compound; space group; case; functional; remark; axial ⁹¹Zr hyperfine coupling b (A∥ = a + 2b) [MHz]
monoclinic ZrO2; P21/c; Mg on Zr's site next to N on O's site, charge +2, spin 1/2, on the O site with 3 Zr at a mean 2.09 Å, about C1 symmetry, nucleus: Zr with 7 O at 2.05 to 2.29 Å, 3.09 Å from the atom with the most spin; PBEsol on HSE06 geometries; the isotropic part lacks core polarization; -3.54